First-principles data

When CsKBiO3 (C2/c) is calculated with r2SCAN, the mean net atomic charge of Cs from Bader analysis is 0.84 e, the mean net atomic charge of K from Bader analysis is 0.83 e, the mean net atomic charge of Bi from Bader analysis is 2.04 e and the mean net atomic charge of O from Bader analysis is -1.24 e.

We ran r2SCAN on BaSr<sub>3</sub>Ca<sub>9</sub> (Cc) and found that its mean net atomic charge of Ba from Bader analysis is 0.55 e, its mean net atomic charge of Sr from Bader analysis is 0.71 e and its mean net atomic charge of Ca from Bader analysis is -0.30 e.

We ran r2SCAN+U on RaCo<sub>2</sub>(PO<sub>4</sub>)<sub>2</sub>·H<sub>2</sub>O (C2) and found that its mean net atomic charge of Ra from Bader analysis is 1.74 e, its mean net atomic charge of Co from Bader analysis is 1.45 e, its mean net atomic charge of H from Bader analysis is 0.63 e, its mean net atomic charge of P from Bader analysis is 3.86 e and its mean net atomic charge of O from Bader analysis is -1.51 e.

We ran r2SCAN on BiTiS<sub>2</sub> (P2/c) and found that its mean net atomic charge of Bi from Bader analysis is 0.42 e, its mean net atomic charge of Ti from Bader analysis is 1.76 e and its mean net atomic charge of S from Bader analysis is -1.09 e.